Computed values

Formula; Symmetry; Functional; Vibrational frequency with the highest IR intensity [1/cm]; Absolute infrared intensity of the most intense band [km/mol]; Total intensity of the IR-active modes [km/mol]; Largest ω_LO among the polar modes [1/cm]
PtAsP; P213; r²SCAN; 213; 165; 635; 417
MnTi2S6; P-3m1; r²SCAN+U+rVV10 and HSE06; 166; 8165; 9457; 408
AlTa(PO4)2(SO4); Cc; r²SCAN; 873; 2830; 19385; 1362
BaTeSe3; Pnma; r²SCAN+rVV10 and r²SCAN; 125; 280; 872; 238
Na3HoCl6; P21/c; r²SCAN+rVV10 and r²SCAN; 232; 156; 1492; 301
sodium tetrafluoroaurate (NaAuF4); I4/mcm; r²SCAN; 569; 330; 890; 626
YSi3N5; P212121; r²SCAN; 852; 1368; 11571; 1247
NiAlW2O8; P1; r²SCAN+U and HSE06; 690; 1202; 13389; 890
Zr3SiO8; I-42m; r²SCAN; 577; 4720; 14107; 926
magnesium tin nitride (MgSnN2); I-42d; r²SCAN; 538; 1419; 3489; 707
SrGeTeO6; P-31c; r²SCAN; 527; 2174; 5324; 740
BaTa2O6; P-31m; r²SCAN; 422; 4362; 9165; 702
half-Heusler ScPtSb; -; r²SCAN; 228; 221; 362; 236
CsEuAsS3; P21/c; r²SCAN+rVV10 and HSE06; 348; 205; 1160; 383
W3MoTe2Se6; P-6m2; r²SCAN+rVV10 and r²SCAN; 242; 280; 393; 305
Ba2ZrSe2S2; I4/mmm; r²SCAN+rVV10 and r²SCAN; 352; 2596; 5504; 425
Zr11VO24; Pmm2; r²SCAN+U and HSE06; 463; 7968; 46743; 790
Sr3LaP3; P213; r²SCAN+rVV10 and r²SCAN; 153; 1657; 4580; 297
KNd2CuS4; Cmcm; r²SCAN; 183; 1137; 3286; 326
K3(CO3)F; R-3c; r²SCAN; 1382; 2453; 3308; 1459
Co3FeS4; P-43m; r²SCAN+U and HSE06; 263; 521; 1417; 373
Cd5Se4S; P3m1; r²SCAN+rVV10 and r²SCAN; 172; 608; 1824; 290
Sr3SiO5; P4/ncc; r²SCAN; 900; 1211; 5529; 993
CsTa(PO4)2; C2/m; r²SCAN; 899; 4118; 13656; 1290